Calculated properties

With harmonic transition-state theory on r²SCAN+rVV10//rev-vdW-DF2, we obtain for splitting of Ru(CO)4* into Ru(CO)3* and CO* on the (0001) face of ruthenium with preadsorbed hydrogen at 3.9 × 10¹⁴ cm⁻² (1.02 nm² cell) (remark: the same calculation in rev-vdW-DF2 missed its lab check on clean surfaces' barriers; a ligand is bound by another atom than usual; an adsorbed state may be short-lived; the search may have missed a lower arrangement of the layer; an earlier saddle may be higher; may be too fast, as any rise to the separated fragments isn't counted) a 200 °C forward rate constant, log10(k/s⁻¹) of 9.3, a 300 °C forward rate constant, log10(k/s⁻¹) of 10.1 and a 400 °C forward rate constant, log10(k/s⁻¹) of 10.6.
Calculations on Mo(CO)2* → Mo(CO)* + CO* on Mo(321) with harmonic transition-state theory on optB88-vdW//rev-vdW-DF2 (remark: the same calculation in rev-vdW-DF2 missed its lab check on barriers; the saddle has no imaginary mode on a rigid slab) yield a 200 °C forward rate constant, log10(k/s⁻¹) of 6.0, a 300 °C forward rate constant, log10(k/s⁻¹) of 7.2, a 400 °C forward rate constant, log10(k/s⁻¹) of 8.0 and a log10 of the reverse rate coefficient in s⁻¹ per surface site at 300 °C, for unit coverages of the reacting species of 9.2.
With harmonic transition-state theory on optB88-vdW//rev-vdW-DF2, we obtain for the reaction Ir(MeCp)(chd)* + O* → Ir(MeCp)* + cyclo[CH(O)CHCH2CH2CHCH]* on Ir(111) precovered with 7.4 O per nm² (1.61 nm² cell, chd: 1,3-cyclohexadiene) (remark: the same calculation in rev-vdW-DF2 missed its lab check on clean surfaces' barriers; an adsorbed state may be short-lived; the path may rise further; only an estimate, as no saddle converged; may be too fast, as any rise to the separated fragments isn't counted) a log10 of the site-normalized forward rate constant in s⁻¹ at unit coverages, 200 °C of -0.9, a log10 of the site-normalized forward rate constant in s⁻¹ at unit coverages, 300 °C of 1.5 and a log10 of the site-normalized forward rate constant in s⁻¹ at unit coverages, 400 °C of 3.2.
Calculations on Mo(NH2)F* → Mo(NH)F* + H* on the Mo/N-terminated β-Mo2N(001) surface with harmonic transition-state theory on rev-vdW-DF2 (remark: this method missed its lab check on barriers; the program warned about an electronic state) yield a 200 °C forward rate constant, log10(k/s⁻¹) of 3.7, a 300 °C forward rate constant, log10(k/s⁻¹) of 5.4, a 400 °C forward rate constant, log10(k/s⁻¹) of 6.6 and a log10 of the reverse rate coefficient in s⁻¹ per surface site at 300 °C, for unit coverages of the reacting species of 1.4.
Calculations on the reaction RhCp(CO)2* → Rh(CO)2* + (Cp)* on Rh(111) precovered with 5.7 NH per nm² (1.57 nm² cell) with harmonic transition-state theory on r²SCAN+rVV10//rev-vdW-DF2 (remark: the same calculation in rev-vdW-DF2 missed its lab check on clean surfaces' barriers; the barrier may be too high, as the path starts above the reactants' lowest state; DFT didn't follow the whole path; the slab's lower magnetic state isn't used; may be too fast, as any rise to the separated fragments isn't counted) yield a 200 °C forward rate constant, log10(k/s⁻¹) of 2.7, a 300 °C forward rate constant, log10(k/s⁻¹) of 4.4, a 400 °C forward rate constant, log10(k/s⁻¹) of 5.7 and a log10 of the probability of reaction per impinging gas molecule at 300 °C, provided the layer does not block it of 0.0.
Calculations on the dissociation of adsorbed Al(CH3CH(CH2)CH3)2I into adsorbed Al(CH3CH(CH2)CH3)I and CH3CH(CH2)CH3 on Al-terminated Al3Ti(110) with harmonic transition-state theory on rev-vdW-DF2 (remark: this method missed its lab check on barriers; no saddle, as the path falls straight to the products) yield a 200 °C forward rate constant, log10(k/s⁻¹) of 13.0, a 300 °C forward rate constant, log10(k/s⁻¹) of 13.1, a 400 °C forward rate constant, log10(k/s⁻¹) of 13.1, a log10 of the reverse rate coefficient in s⁻¹ per surface site at 300 °C, for unit coverages of the reacting species of 9.5 and a log10 of the reactive uptake coefficient per gas-surface collision at T = 300 °C of 0.0.
With harmonic transition-state theory on RPBE//rev-vdW-DF2, we obtain for Ru(PF3)2* → Ru(PF3)* + PF3* on Al-terminated RuAl(100) a 200 °C forward rate constant, log10(k/s⁻¹) of -4.8, a 300 °C forward rate constant, log10(k/s⁻¹) of -1.5 and a 400 °C forward rate constant, log10(k/s⁻¹) of 0.9.
Calculations on CH3CCHC(CH2)O* → CH3CCHCCH2* + O* on the Sc/Si-terminated ScSi(010) surface (lattice constants c < a < b) with harmonic transition-state theory on r²SCAN+rVV10//rev-vdW-DF2 (remark: the same calculation in rev-vdW-DF2 missed its lab check on barriers) yield a 200 °C forward rate constant, log10(k/s⁻¹) of 3.5, a 300 °C forward rate constant, log10(k/s⁻¹) of 5.2 and a 400 °C forward rate constant, log10(k/s⁻¹) of 6.3.
With harmonic transition-state theory on optB88-vdW//rev-vdW-DF2, we obtain for SiCl2I_ads → SiCl2_ads + I_ads on silicon-terminated tetragonal MoSi2(112) (remark: the same calculation in rev-vdW-DF2 missed its lab check on barriers) a 200 °C forward rate constant, log10(k/s⁻¹) of 9.8, a 300 °C forward rate constant, log10(k/s⁻¹) of 10.3, a 400 °C forward rate constant, log10(k/s⁻¹) of 10.6 and a log10 of the reverse rate coefficient in s⁻¹ per surface site at 300 °C, for unit coverages of the reacting species of 7.3.
Calculations on the reaction Ta(CH3)2* + H* → Ta(CH3)* + CH4* on Al-terminated Al3Ta(110) with harmonic transition-state theory on r²SCAN+rVV10//rev-vdW-DF2 (remark: the same calculation in rev-vdW-DF2 missed its lab check on barriers; a lower minimum lies just before the saddle) yield a log10 of the site-normalized forward rate constant in s⁻¹ at unit coverages, 200 °C of 5.1, a log10 of the site-normalized forward rate constant in s⁻¹ at unit coverages, 300 °C of 6.4 and a log10 of the site-normalized forward rate constant in s⁻¹ at unit coverages, 400 °C of 7.4.
Calculations on C–H bond scission of adsorbed CH to C* and H* on Cu(111) with harmonic transition-state theory on RPBE//rev-vdW-DF2 yield a 200 °C forward rate constant, log10(k/s⁻¹) of -6.9, a 300 °C forward rate constant, log10(k/s⁻¹) of -3.4, a 400 °C forward rate constant, log10(k/s⁻¹) of -0.9 and a log10 of the reverse rate coefficient in s⁻¹ per surface site at 300 °C, for unit coverages of the reacting species of 7.8.
Calculations on the reaction SiI2OH* → SiIOH* + I* on Ru/Si-terminated CsCl-type RuSi(110) with harmonic transition-state theory on r²SCAN+rVV10//rev-vdW-DF2 (remark: the same calculation in rev-vdW-DF2 missed its lab check on barriers) yield a 200 °C forward rate constant, log10(k/s⁻¹) of 10.5, a 300 °C forward rate constant, log10(k/s⁻¹) of 10.9, a 400 °C forward rate constant, log10(k/s⁻¹) of 11.1 and a log10 of the reverse rate coefficient in s⁻¹ per surface site at 300 °C, for unit coverages of the reacting species of 11.4.
Calculations on the reaction Ni(CH3N(CH3)CH2CHN(CH3)CH3)* → Ni* + CH3N(CH3)CH2CHN(CH3)CH3* on Si-terminated NiSi2(111) with harmonic transition-state theory on RPBE//rev-vdW-DF2 (remark: an earlier saddle may be higher) yield a 200 °C forward rate constant, log10(k/s⁻¹) of 7.1, a 300 °C forward rate constant, log10(k/s⁻¹) of 8.3, a 400 °C forward rate constant, log10(k/s⁻¹) of 9.0 and a log10 of the reverse rate coefficient in s⁻¹ per surface site at 300 °C, for unit coverages of the reacting species of 7.4.
Calculations on the reaction SiI3N(CH3)2* → N(CH3)2* + SiI3* on Si-terminated C49-TiSi2(021) (axes a < c < b) with harmonic transition-state theory on optB88-vdW//rev-vdW-DF2 (remark: the same calculation in rev-vdW-DF2 missed its lab check on barriers; only an estimate, as no saddle converged) yield a 200 °C forward rate constant, log10(k/s⁻¹) of -0.6, a 300 °C forward rate constant, log10(k/s⁻¹) of 1.8, a 400 °C forward rate constant, log10(k/s⁻¹) of 3.4 and a log10 of the reactive uptake coefficient per gas-surface collision at T = 300 °C of -8.8.
With harmonic transition-state theory on r²SCAN+rVV10//rev-vdW-DF2, we obtain for the dissociation of adsorbed cyclo[C(CH2CH3)(SiCl)CHCHCHCH] into adsorbed EtCp and SiCl on the Si-terminated IrSi(011) surface (lattice parameters b < a < c) (remark: the same calculation in rev-vdW-DF2 missed its lab check on barriers) a 200 °C forward rate constant, log10(k/s⁻¹) of 7.6, a 300 °C forward rate constant, log10(k/s⁻¹) of 8.6, a 400 °C forward rate constant, log10(k/s⁻¹) of 9.2 and a log10 of the reverse rate coefficient in s⁻¹ per surface site at 300 °C, for unit coverages of the reacting species of 8.7.